vdW-DF2 run on AgSnSb (P3m1), +1% biaxial strain in the (0001) plane, other dimensions held finished: computed Eg = 0.00 eV
PET-OMat-S (machine-learned potential) run on TaCu2Al (P63/mmc) finished: elastic stiffness coefficient c44 = 71.40 GPa, Voigt-Reuss-Hill Poisson ratio ν_VRH = 0.317, longitudinal sound speed in the polycrystalline material = 5.064 km/s, transverse sound velocity vt of the polycrystalline aggregate = 2.620 km/s, Debye temperature from elastic constants = 359.2 K
DFT-PBEsol run on In3B2As5 (Imm2), ε_biax = -1.5% in the (100) plane finished: computed Eg = 0.00 eV
MACE-MPA-0 (machine-learned potential) run on BaAu5Zn (I-4m2) finished: average volume per atom = 21.1 Å^3/atom
r2SCAN+rVV10+SOC run on GeBi2S2Te2 (Imm2), at p = 2 GPa finished: average volume per atom = 28.5 Å^3/atom
DFT-r2SCAN run on PbCdSe2 (P3m1) finished: computed Eg = 1.09 eV
DFT-PBEsol run on MnNi2Al3 (P4/mmm) finished: magnetization M = 0.00 Bohr magnetons per atom
rVV10 run on Mg3La3Pt2Pd (P-62m) finished: electronic density of states near the Fermi level (within about 0.2 eV) = 0.762 states/eV per atom
DFT-r2SCAN run on CaMnRuSi2 (I-4m2), ++− spin pattern finished: electronic density of states near the Fermi level (within about 0.4 eV) = 0.532 states/eV per atom, spin polarisation of the electronic states near the Fermi level = -4.33 %, largest on-site spin moment = 3.034 Bohr magnetons
r2SCAN+rVV10 run on BaCaMnO4 (I4mm), +0.5% uniaxial strain along [001] (remark: doubtful) finished: orientationally averaged effective hole mass (harmonic average) = 1.379 m0
HSE06+D3 run on WMo3Se8 (P-6m2), -3% biaxial strain parallel to (0001), zero out-of-plane strain finished: average nearest-neighbor distance ⟨dNN⟩ = 2.489 Å, shortest Mo–neighbor distance in the first coordination shell = 2.487 Å, d_max from Mo to its first coordination shell = 2.487 Å
rSCAN run on AuVS2 (R-3m), at 15 GPa finished: electronic density of states near the Fermi level (within about 0.2 eV) = 0.385 states/eV per atom, average vF = 4.104 10⁵ m/s
DFT-HSE06 run on Re3P (I-4) finished: computed Eg = 0.00 eV
rev-vdW-DF2 run on HfTa2Te6 (C2/m) finished: electronic density of states near the Fermi level (within about 0.2 eV) = 0.580 states/eV per atom
vdW-DF2 run on NaLiSn2Cl6 (R3) finished: orientationally averaged effective hole mass (harmonic average) = 1.731 m0
DFT-HSE06 run on ScInTa2O8 (P2) finished: computed lowest direct bandgap = 5.408 eV